DFT results

formula	space group	system	functional	remark	result	measured
Ba2NbTiO6	P4/mmm	neutral O vacancy (next to 1 Nb and 1 Ti), 30-atom cell, from the pure elements	PBEsol	-	defect formation energy 6.24 eV	-
rock-salt ZnO	Fm-3m	(110) surface, 10.7 Å film	PBE+D3	-	WF 5.16 eV	ZnO (wurtzite, P63mc): work function = 4.5 eV (nominal, varies with doping and surface)
Mo2S2Se4W	-	neutral Mo-site vacancy (V(Mo)) (next to 4 S and 2 Se) in a sheet, 27-atom cell, μi = μi(pure element)	LDA	doubtful: it includes the strain energy of another functional's geometry	defect formation energy 6.62 eV	-
Al3GePd4	No. 146	Sb replacing Ge (Sb(Ge)), 1 out of 4	PBE	-	cell parameter a 7.018 Å; length of lattice vector c 8.572 Å; average bond length at the dopant site (13 nearest neighbors) 2.905 Å; change in average atomic volume 1.717 %	-
AsSb	No. 160	neutral As-site vacancy (V(As)), supercell size: 32 atoms, chemical potential limit: As-rich	LAK	doubtful: it includes the strain energy of another functional's geometry	defect formation energy 1.10 eV	-
InGaAsN	I212121	-	revPBE	doubtful	DOS within ~0.4 eV of EF 0.014 states/eV per atom	-
chalcostibite CuSbS2	Pnma	(100) surface, 9.0 Å film	PET-MAD-S 1.6 (machine-learned potential)	-	surface energy per unit area 0.45 J/m2	-
ordered Si0.5Ge0.125Sn0.375	No. 160	-	LDA	-	elastic stiffness constant C33 147.7 GPa; elastic stiffness constant C44 41.57 GPa; Poisson's ratio from the Hill-averaged bulk and shear moduli 0.229; HV (empirical estimate) 6.921 GPa	-
PdSe	No. 194	-	PBEsol	-	cell parameter a 3.821 Å; length of lattice vector c 5.642 Å; volumetric mass density 8.632 g/cm^3; avg. NN distance rNN 2.618 Å; shortest nearest-neighbor distance 2.618 Å	PdSe (P42/m): density = 7.8 g/cm³
Zn2CdHgSe4	P-42m	-	PBEsol	-	heat of formation -0.47 eV/atom	-
GeSiW	No. 107	-	PBE	-	cell volume per atom 14.6 Å³/atom	-
HfTiO4	Pmn21	(100) surface, 5.8 Å film	PBE	-	surface energy per unit area 0.34 J/m2	-